DFT results

## ordered AlTa0.5Nb0.5O4 (Cm, monoclinic), +1.2% (001) biaxial strain
PBE results
conduction-band effective mass: 1.50 m₀

## PtNa2C2 (P-3m1, trigonal)
SevenNet-0 (machine-learned potential) results
bulk modulus B: 35 GPa

## CaTiO2Se (P3m1)
r2SCAN results
remark: doubtful: it includes the strain energy of another functional's geometry
formation energy per atom: -2.71 eV atom⁻¹

## Ni2BiBr (P-6m2), at 10 GPa
PBEsol results
mean atomic volume: 16.5 Å³/atom

## buetschliite (CaK2C2O6), -0.5% (0001) biaxial strain
LDA results
conduction-band effective mass: 1.00 m₀

## ordered MoS0.5Se1.5, ultrathin sheet
HSE06@PBE results
calculated band gap: 2.10 eV

## IrRu (Cmmm, orthorhombic)
LAK results
remark: doubtful: it includes the strain energy of another functional's geometry
formation energy per atom: 0.32 eV atom⁻¹

## Na3H6AsO7 (R3, rhombohedral)
PBE0 results
calculated E_g^dir: 6.572 eV

## scheelite WCaO4, -1% (001) biaxial strain
PET-OMat-S (machine-learned potential) results
E_strain: 1.418 meV atom⁻¹
mean in-plane stress (negative in compression): -1.718 GPa

## AlGa2ScO6 (Cm, monoclinic), at a pressure of 3 GPa
PBE results
mean atomic volume: 10.4 Å³/atom

## Hf2BiNaO6 (I-42m, tetragonal)
MACE-MPA-0 (machine-learned potential) results
formation energy per atom: -2.80 eV atom⁻¹

## InAuO (P4/mmm)
r2SCAN+rVV10 results
remark: doubtful: it relaxed to a cell whose proportions differ from the given one's by over 8%
single-crystal elastic constant C44: -9.76 GPa

## ZnPb2SSe2 (Cm, monoclinic)
MACE-MPA-0 (machine-learned potential) results
remark: without LO-TO splitting
highest phonon wavenumber at q = 0 (without LO–TO splitting): 244 cm^-1

## ordered Sn0.5Ge0.5Se0.5Te0.5 (Pm, monoclinic), +1.8% shear, axes [100] and [010]
LDA results
calculated E_g^dir: 0.306 eV

## PdCo (P-6m2, hexagonal), ε_[0001] = +0.75%, uniaxial
MACE-MPA-0 (machine-learned potential) results
E_strain: 0.651 meV atom⁻¹
uniaxial stress (tension positive): 2.060 GPa

## HfZrS4 (P2/m), +2% biaxial strain in the (100) plane
PBEsol results
remark: doubtful
conduction-band effective mass: 0.65 m₀

## ordered Hf0.5Zr0.5 (Pm-3m, cubic)
LDA results
density of electronic states g(E) within roughly 0.2 eV on either side of the Fermi level: 1.602 states/eV per atom
average band velocity magnitude at E_F: 4.326 10⁵ m/s
energy difference ΔE with respect to the P-6m2 phase: 95.27 meV atom⁻¹

## nickeline (NiAs), ε_[11-20] = +0.75%, uniaxial
PET-MAD-S 1.6 (machine-learned potential) results
E_strain: 0.330 meV atom⁻¹
uniaxial stress (tension positive): 1.061 GPa

## AgAsS2 (R-3), +1% biaxial strain in the (0001) plane
PBEsol results
E_strain: 0.695 meV atom⁻¹
mean in-plane stress (negative in compression): 0.568 GPa

## ordered LiCd0.5Zn0.5F3 (R3, rhombohedral), ε_[11-20] = +0.8%, uniaxial
PBEsol results
calculated E_g^dir: 3.786 eV

## In7GaAs8 (Pm)
PET-MAD-S 1.6 (machine-learned potential) results
formation energy per atom: -0.38 eV atom⁻¹

## Mo3W2HfC6 (P3m1, trigonal)
MACE-MPA-0 (machine-learned potential) results
Voigt–Reuss–Hill shear modulus: 147.3 GPa
Hill-averaged Young's modulus: 389.7 GPa
single-crystal elastic constant C11: 587.7 GPa
single-crystal elastic constant C12: 235.7 GPa
single-crystal elastic constant C13: 243.3 GPa
single-crystal elastic constant C33: 690.7 GPa

## Ti2KCP (P4mm, tetragonal)
PBEsol results
unit-cell parameter a: 4.030 Å
cell length c: 6.613 Å
mass density: 2.750 g/cm³
mean nearest-neighbour (NN) spacing: 2.309 Å
d_min(C–first shell): 2.081 Å
first-shell C bond distance (max.): 2.081 Å

## AgCuCl2 (P-4m2, tetragonal), at a pressure of 3 GPa
PBEsol results
unit-cell parameter a: 3.591 Å
cell length c: 6.254 Å
mass density: 4.990 g/cm³
mean nearest-neighbour (NN) spacing: 2.319 Å
d_min(Cl–first shell): 2.252 Å
first-shell Cl bond distance (max.): 2.519 Å

## α-quartz SiO2 (P3221), +0.5% biaxial strain in the (0001) plane
HSE06 results
calculated band gap: 7.66 eV
experiment: unstrained SiO2 (quartz, P3121): band gap = 9.0 eV (approximate)

## Al2InP3 (P3m1, trigonal), constrained to the InAl2As3 lattice
GW (G0W0 from PBE) results
calculated band gap: 1.68 eV

## Janus SnSSe (P3m1)
HSE06 results
calculated E_g^dir: 2.060 eV

## AlBN2 (P3m1, trigonal)
rev-vdW-DF2 results
formation energy per atom: -0.72 eV atom⁻¹

## TiSSe, ultrathin sheet, constrained to the SnSSe lattice
PBEsol results
remark: doubtful
electron affinity: 5.39 eV

## Ti2CSi (R-3m), +1.5% biaxial strain in the (10-10) plane
r2SCAN results
density of electronic states g(E) within roughly 0.2 eV on either side of the Fermi level: 0.481 states/eV per atom
average band velocity magnitude at E_F: 4.104 10⁵ m/s
E_strain: 6.343 meV atom⁻¹
mean in-plane stress (negative in compression): 4.902 GPa

## ordered ReS1.5Te0.5 (P3m1, trigonal)
PBE+D3(BJ) results
mass density: 8.845 g/cm³
mean nearest-neighbour (NN) spacing: 2.445 Å
unit-cell parameter a: 3.230 Å
cell length c: 12.39 Å
avg. NN distance at the Re site (6 neighbors): 2.482 Å

## In2VCS (P-6m2)
RPBE results
density of electronic states g(E) within roughly 0.2 eV on either side of the Fermi level: 0.617 states/eV per atom
spin polarization near E_F: 49.49 %
maximum local spin moment: 0.773 μ_B